We ran HSE12s on neutral Pt on the Ti site (PtTi) (6-fold site) in Ti6PtGe2 [P-62m, hexagonal] (27-atom supercell) and found that its D(E) averaged from about 0.4 eV below to about 0.4 eV above E_F is 0.694 states/eV per atom. We ran r2SCAN+D3(BJ) on a sheet of ScBi2SbTe6 [Pm] (2 layers) and found that its directional harmonic mean hole mass ⟨1/m_h*⟩⁻¹ is 0.789 m_e. We ran PBE0 on BaAu2GeTe4 [I222, orthorhombic] (remark: doubtful) and found that its calculated largest gap near E_F is 1.038 eV. We ran PBEsol on a (101)-oriented film of ScZrSe (approximately 10 Å thick, indexed in the ordered unit cell, with Ge on the outermost Sc sites) and found that its D(E) averaged from about 0.2 eV below to about 0.2 eV above E_F is 0.949 states/eV per atom. When the BaPd2Sb2(100) surface [P4/nmm, tetragonal] (t_film = 4.7 Å) is calculated with r²SCAN, the vacuum work function is 3.50 eV. We ran PET-MAD-S 1.6+D3(BJ) (machine-learned potential) on Ba2SeH2 [I4/mmm] and found that its V/N is 23.7 Å³/atom. We ran HSE06 on the TaMo(100) surface [P4/nmm, tetragonal] (t_film = 4.8 Å) (remark: doubtful: it includes the strain energy of another functional's geometry) and found that its surface formation energy is 3.50 J/m2. We ran WC on the Al2MoO6(001) surface [P42/mnm, tetragonal] (t_film = 8.6 Å) and found that its valence band maximum below the vacuum level is 5.19 eV. We ran HSE06 on Ga2Se3 [I41md, tetragonal] and found that its heat of formation is -0.71 eV per atom. Measurements on Ga2Se3 (cubic, F-43m) find a formation enthalpy of -408.8 kJ/mol (298 K). When Rh incorporated on the Si sublattice (RhSi) in Heusler Co2FeSi (1-in-8 replacement) is calculated with SevenNet-0 (machine-learned potential), the substitution energy is 1.29 eV. We ran r²SCAN on the Ti2Pd2AlSb(110) surface [I-42d, tetragonal] (t_film = 6.4 Å) and found that its surface formation energy is 1.75 J/m2. When a neutral O interstitial defect (O_i) in YCuAl2 [C2/m, monoclinic] (36-atom supercell, referenced to the pure elements) is calculated with TM (remark: doubtful: it includes the strain energy of another functional's geometry), the defect formation enthalpy ΔH_f is -3.65 eV.